Computed values

| crystal | space group | theory | result |
|---|---|---|---|
| Mg2MnPt3 | Cmmm | r²SCAN | mean Mg Bader volume 5.1 Å³; mean Mn Bader volume 10.5 Å³; mean Pt Bader volume 23.6 Å³ |
| MnAc2NaO6 | No. 14 | r²SCAN+U | mean Na Bader volume 6.7 Å³; mean Mn Bader volume 6.4 Å³; mean Ac Bader volume 20.6 Å³; mean O Bader volume 13.0 Å³ |
| cubic KCdF3 | Pm-3m | r²SCAN | mean K Bader volume 21.4 Å³; mean Cd Bader volume 13.6 Å³; mean F Bader volume 16.5 Å³ |
| MoRh4Pt3 | I4/mmm | r²SCAN | mean Mo Bader volume 12.0 Å³; mean Rh Bader volume 13.9 Å³; mean Pt Bader volume 16.1 Å³ |
| Ga3RhSc3Ge2 | No. 189 | r²SCAN | mean Sc Bader volume 11.6 Å³; mean Rh Bader volume 21.5 Å³; mean Ga Bader volume 16.5 Å³; mean Ge Bader volume 24.7 Å³ |
| Zn4AuCu4 | No. 139 | r²SCAN | mean Cu Bader volume 12.3 Å³; mean Au Bader volume 18.8 Å³; mean Zn Bader volume 12.6 Å³ |
| Ti5Co4Ag | P4/mmm | r²SCAN | mean Ti Bader volume 10.4 Å³; mean Co Bader volume 16.8 Å³; mean Ag Bader volume 21.7 Å³ |
| Bi2AsO6H | No. 8 | r²SCAN | mean Bi Bader volume 18.9 Å³; mean H Bader volume 2.1 Å³; mean As Bader volume 6.6 Å³; mean O Bader volume 13.5 Å³ |
| V2SnO7 | No. 205 | r²SCAN | mean Sn Bader volume 9.6 Å³; mean V Bader volume 7.8 Å³; mean O Bader volume 18.5 Å³ |
| AgBSe2 | No. 122 | r²SCAN | mean Ag Bader volume 20.6 Å³; mean B Bader volume 7.1 Å³; mean Se Bader volume 24.4 Å³ |
| BaRh2Sn | Pmmn | r²SCAN | mean Ba Bader volume 28.1 Å³; mean Rh Bader volume 23.4 Å³; mean Sn Bader volume 23.9 Å³ |
| PtLa2O4 | No. 64 | r²SCAN | mean La Bader volume 18.0 Å³; mean Pt Bader volume 20.3 Å³; mean O Bader volume 12.6 Å³ |